First-principles data

Formula  Space group  Theory  Remark  Theoretical E_g [eV]  expt.
AsBSe3  C2/m  r2SCAN+rVV10  -  0.49  -
H4N3Sr2Y3  I4/mmm  DFT-r2SCAN  -  0.84  -
Mg5O4(O2)  I4/mmm  DFT-r2SCAN  -  2.60  -
Ag2In2Se3Te  C2  DFT-HSE06  -  0.93  -
Y3ZrO6  R-3  DFT-HSE06  -  0.43  -
CdCl2-type magnesium chloride  -  DFT-HSE06  -  6.97  band gap 9.2 eV
barium zirconium selenide  P63  DFT-r2SCAN  -  0.45  -
ErRu4ScZr2  P4mm  DFT-HSE06  4f levels left out  0.00  -
CaGa2O4  Cmcm  DFT-HSE06  -  4.33  -
GeHfS4Sn  Pnma  r2SCAN+rVV10  -  1.10  -
KTaSi2O7  P4bm  DFT-HSE06  -  5.77  -
ZnV4O11  C2/m  DFT-r2SCAN  -  2.01  -